Simulation summary

TiTaCr (space group Cmcm) was studied in DFT-r2SCAN, where its ρ equals 9.88 g/cm³, its energy relative to competing phases equals 67 meV/atom, its cohesive energy per atom equals 5.31 eV atom⁻¹ and its total DOS at the Fermi energy equals 0.72 per eV per atom.
Pd7Te (space group Fm-3m) was studied in DFT-r2SCAN, where its ρ equals 11.56 g/cm³, its energy relative to competing phases equals 40 meV/atom, its cohesive energy per atom equals 3.99 eV atom⁻¹ and its total DOS at the Fermi energy equals 1.29 per eV per atom.
BaFeTe3 (space group Aea2) was studied in r2SCAN+rVV10, where its ρ equals 5.86 g/cm³, its energy relative to competing phases equals 74 meV/atom and its cohesive energy per atom equals 3.77 eV atom⁻¹.
Within DFT-r2SCAN, Cr3SnN (space group P-4m2) is found to have a ρ of 6.92 g/cm³, an energy relative to competing phases of 103 meV/atom, a cohesive energy per atom of 3.94 eV atom⁻¹ and a total DOS at the Fermi energy of 0.55 per eV per atom.
Within r2SCAN+U, BaYNiO4 (space group P212121) is found to have a ρ of 6.18 g/cm³ and an energy relative to competing phases of 94 meV/atom.
Co3Ni4Pt (space group P4/mmm) was studied in DFT-r2SCAN, where its ρ equals 11.10 g/cm³, its energy relative to competing phases equals 35 meV/atom, its cohesive energy per atom equals 4.84 eV atom⁻¹ and its total DOS at the Fermi energy equals 0.82 per eV per atom.
Within DFT-r2SCAN, Y2TiN2 (space group C2) is found to have a ρ of 5.42 g/cm³, an energy relative to competing phases of 50 meV/atom, a cohesive energy per atom of 6.06 eV atom⁻¹ and a total DOS at the Fermi energy of 0.34 per eV per atom.
Within DFT-r2SCAN, ZrTi2Nb (space group Pmm2) is found to have a ρ of 6.15 g/cm³, an energy relative to competing phases of 106 meV/atom, a cohesive energy per atom of 5.27 eV atom⁻¹ and a total DOS at the Fermi energy of 1.02 per eV per atom.
Within r2SCAN+U, RbFe5Ti5F36 (space group P2/m) is found to have a ρ of 2.28 g/cm³ and an energy relative to competing phases of 29 meV/atom.
Co3Cu3H2 (space group P-3m1) was studied in DFT-r2SCAN, where its ρ equals 8.55 g/cm³, its energy relative to competing phases equals 94 meV/atom, its cohesive energy per atom equals 3.72 eV atom⁻¹ and its total DOS at the Fermi energy equals 0.40 per eV per atom.
Within DFT-r2SCAN, Ni2SiS4 (space group Fd-3m) is found to have a ρ of 3.97 g/cm³, an energy relative to competing phases of 69 meV/atom and a cohesive energy per atom of 4.21 eV atom⁻¹.
Zn2Co3O8 (space group P63mc) was studied in r2SCAN+U, where its ρ equals 5.69 g/cm³ and its energy relative to competing phases equals 112 meV/atom.
CoHf2Se6 (space group C2/m) was studied in r2SCAN+rVV10, where its ρ equals 7.41 g/cm³, its energy relative to competing phases equals 34 meV/atom and its cohesive energy per atom equals 4.96 eV atom⁻¹.
Within DFT-r2SCAN, SrCuO2 (space group P6/mmm) is found to have a ρ of 4.75 g/cm³, an energy relative to competing phases of 324 meV/atom, a cohesive energy per atom of 4.46 eV atom⁻¹ and a total DOS at the Fermi energy of 0.07 per eV per atom. In the lab, SrCuO2 (Cmcm) shows a density of 5.32 g/cm³ (single crystal, X-ray density).
Within r2SCAN+U+rVV10, nickel(II) stannate (NiSnO3) (space group R-3) is found to have a ρ of 6.77 g/cm³.
Within DFT-r2SCAN, Ta36Os8C35 (space group P-3) (no spin) is found to have a ρ of 15.33 g/cm³, a cohesive energy per atom of 8.39 eV atom⁻¹ and a total DOS at the Fermi energy of 0.339 per eV per atom.
Within DFT-r2SCAN, Sr4O2(SO4)S (space group P1) is found to have a ρ of 4.04 g/cm³, an energy relative to competing phases of 79 meV/atom and a cohesive energy per atom of 5.05 eV atom⁻¹.
NbCr2C2 (space group R-3m) was studied in DFT-r2SCAN, where its ρ equals 6.51 g/cm³, its cohesive energy per atom equals 5.95 eV atom⁻¹ and its total DOS at the Fermi energy equals 0.416 per eV per atom.
Within DFT-r2SCAN, RbCeHgO3 (space group C2/m) is found to have a ρ of 6.73 g/cm³, an energy relative to competing phases of 62 meV/atom and a cohesive energy per atom of 4.56 eV atom⁻¹.
BaFe2N2 (space group Ibam) was studied in DFT-r2SCAN, where its ρ equals 5.15 g/cm³, its energy relative to competing phases equals 27 meV/atom and its cohesive energy per atom equals 4.63 eV atom⁻¹.
RhGa3P2 (space group C2/m) was studied in r2SCAN+rVV10, where its ρ equals 5.72 g/cm³, its energy relative to competing phases equals 73 meV/atom, its cohesive energy per atom equals 4.19 eV atom⁻¹ and its total DOS at the Fermi energy equals 0.09 per eV per atom.
Within r2SCAN+rVV10, NdScTe3 (space group Cmcm) (no spin) is found to have a ρ of 6.27 g/cm³ and a total DOS at the Fermi energy of 0.024 per eV per atom.
ThSi2-type yttrium disilicide was studied in DFT-r2SCAN, where its ρ equals 4.18 g/cm³, its cohesive energy per atom equals 5.05 eV atom⁻¹ and its total DOS at the Fermi energy equals 0.416 per eV per atom. Measurements on it find a density of 4.39 g/cm³ (tetragonal, theoretical density).
Within r2SCAN+rVV10, Sn2O4Se (space group P-3m1) is found to have a ρ of 5.56 g/cm³, an energy relative to competing phases of 379 meV/atom, a cohesive energy per atom of 4.30 eV atom⁻¹ and a total DOS at the Fermi energy of 0.16 per eV per atom.
Zn2MnSnO6 (space group P-31c) was studied in r2SCAN+U+rVV10, where its ρ equals 6.29 g/cm³ and its energy relative to competing phases equals 36 meV/atom.
SrVO3 (space group R-3m) was studied in DFT-r2SCAN, where its ρ equals 5.30 g/cm³, its energy relative to competing phases equals 32 meV/atom, its cohesive energy per atom equals 6.00 eV atom⁻¹ and its total DOS at the Fermi energy equals 0.25 per eV per atom.
Within r2SCAN+rVV10, Sn2SiO4 (space group R-3) is found to have a ρ of 4.61 g/cm³, an energy relative to competing phases of 168 meV/atom and a cohesive energy per atom of 5.28 eV atom⁻¹.
Within DFT-r2SCAN, Ni2AlZr2N5 (space group Cm) is found to have a ρ of 5.93 g/cm³, an energy relative to competing phases of 163 meV/atom and a cohesive energy per atom of 5.83 eV atom⁻¹.
Ba2NiThO6 (space group Fm-3m) was studied in DFT-r2SCAN, where its ρ equals 7.64 g/cm³, its energy relative to competing phases equals 69 meV/atom and its cohesive energy per atom equals 5.90 eV atom⁻¹.
Mn2CrOsO6 (space group R3) was studied in r2SCAN+U, where its ρ equals 7.00 g/cm³ and its energy relative to competing phases equals 67 meV/atom.
Within r2SCAN+rVV10, IrZn2Sb (space group P63cm) is found to have a ρ of 10.65 g/cm³, an energy relative to competing phases of 228 meV/atom, a cohesive energy per atom of 3.53 eV atom⁻¹ and a total DOS at the Fermi energy of 0.34 per eV per atom.
Y2HfSi (space group Pbcm) was studied in DFT-r2SCAN, where its ρ equals 6.32 g/cm³, its energy relative to competing phases equals 67 meV/atom, its cohesive energy per atom equals 5.31 eV atom⁻¹ and its total DOS at the Fermi energy equals 0.72 per eV per atom.